Within DD-PBE0 on HSE06 geometries, a substitutional S impurity at the O site (S_O) in monoclinic ZrO2 (charge +1, spin 1/2, on the O site with 3 Zr at a mean 2.09 Å, about C1 symmetry, nucleus: Zr with 6 O at 2.07 to 2.20 Å and 1 S at 2.47 Å, 2.47 Å from the atom with the most spin) (remark: this charge is never the stable one; the isotropic part lacks core polarization) is found to have an anisotropic component (A∥ − A_iso)/2 of the ⁹¹Zr hyperfine tensor of 0.61 MHz.

Within HSE06, the B-Zr pair (B_Al–Zr_Al) in 2H-AlN (charge -1, spin 1, about Cs symmetry, nucleus: Zr with 5 N at 2.13 to 2.60 Å, part of the defect and with the most spin) (remark: hardly checked against measurements for such a metal; sensitive to the k-mesh; the orbital term is left out, and may be large; the isotropic part lacks core polarization) is found to have an anisotropic component (A∥ − A_iso)/2 of the ⁹¹Zr hyperfine tensor of 6.26 MHz.

La on Zr's site next to La on Zr's site in ZrSiO4 (I41/amd) (charge -1, spin 1/2, about Cs symmetry, nucleus: Zr with 8 O at 2.08 to 2.32 Å, 4.53 Å from the atom with the most spin) was studied in HSE06 (remark: the isotropic part lacks core polarization), where its anisotropic component (A∥ − A_iso)/2 of the ⁹¹Zr hyperfine tensor equals -2.78 MHz.

A substitutional Sr impurity at the Hf site (Sr_Hf) in ordered Hf0.5Zr0.5O2 (Pc) (polar orthorhombic phase, Hf and Zr in alternate (001) planes, charge -1, spin 1/2, about C1 symmetry, nucleus: Zr with 7 O at 2.03 to 2.29 Å, 4.01 Å from the atom with the most spin) was studied in DD-PBE0 on HSE06 geometries (remark: this charge is never the stable one; the isotropic part lacks core polarization), where its anisotropic component (A∥ − A_iso)/2 of the ⁹¹Zr hyperfine tensor equals -5.38 MHz.

The Zr-Na pair (Zr_Si–Na_i) in low quartz (SiO2) (charge 0, spin 1/2, about C1 symmetry, nucleus: Zr with 4 O at 1.97 to 2.06 Å, part of the defect and with the most spin) was studied in r2SCAN on HSE06 geometries (remark: hardly checked against measurements for such a metal; this charge is never the stable one; the orbital term is left out, and may be large; the isotropic part lacks core polarization; in a test radical the isotropic part was over 25% off the all-electron value), where its anisotropic component (A∥ − A_iso)/2 of the ⁹¹Zr hyperfine tensor equals 10.4 MHz.

Within r2SCAN on HSE06 geometries, Mg on In's site next to Zr on In's site in bixbyite In2O3 (Ia-3) (charge +1, spin 1/2, on the In site with 6 O at a mean 2.18 Å and the In site with 6 O at a mean 2.19 Å, about C1 symmetry, nucleus: Zr with 6 O at 2.05 to 2.20 Å, part of the defect, 4.98 Å from the atom with the most spin) (remark: the isotropic part lacks core polarization; in a test radical the isotropic part was over 25% off the all-electron value) is found to have an anisotropic component (A∥ − A_iso)/2 of the ⁹¹Zr hyperfine tensor of -0.10 MHz.

Within HSE06, the F-Zr pair (F_O–Zr_La) in hexagonal La2O3 (P-3m1) (charge +1, spin 1/2, on the O site with 6 La at a mean 2.73 Å, about C1 symmetry, nucleus: Zr with 5 O at 2.06 to 2.16 Å, part of the defect and with the most spin) (remark: hardly checked against measurements for such a metal; the orbital term is left out, and may be large; the isotropic part lacks core polarization) is found to have an anisotropic component (A∥ − A_iso)/2 of the ⁹¹Zr hyperfine tensor of -7.14 MHz.

Within PBEsol on HSE06 geometries, the Zr-Zr pair (Zr_Al–Zr_Al) in corundum (Al2O3) (charge -1, spin 1/2, about Ci symmetry, nucleus: Zr with 6 O at 2.07 to 2.23 Å, part of the defect and with the most spin, mean of 2 alike) (remark: hardly checked against measurements for such a metal; the orbital term is left out, and may be large; the isotropic part lacks core polarization) is found to have an anisotropic component (A∥ − A_iso)/2 of the ⁹¹Zr hyperfine tensor of 12.0 MHz.

N on O's site next to Zr on Hf's site in monoclinic HfO2 (P21/c) (charge +2, spin 1/2, on the O site with 3 Hf at a mean 2.08 Å, about C1 symmetry, nucleus: Zr with 6 O at 2.04 to 2.28 Å and 1 N at 2.15 Å, part of the defect, 2.15 Å from the atom with the most spin) was studied in DD-PBE0 on HSE06 geometries (remark: the isotropic part lacks core polarization), where its anisotropic component (A∥ − A_iso)/2 of the ⁹¹Zr hyperfine tensor equals -1.03 MHz.

The Ca-Zr pair (Ca_Y–Zr_Y) in cubic Y2O3 (Ia-3) (charge +1, spin 1/2, on the Y site with 6 O at a mean 2.28 Å and the Y site with 6 O at a mean 2.28 Å, about C1 symmetry, nucleus: Zr with 6 O at 2.07 to 2.22 Å, part of the defect, 5.59 Å from the atom with the most spin) was studied in DD-PBE0 on HSE06 geometries (remark: the isotropic part lacks core polarization), where its anisotropic component (A∥ − A_iso)/2 of the ⁹¹Zr hyperfine tensor equals -0.04 MHz.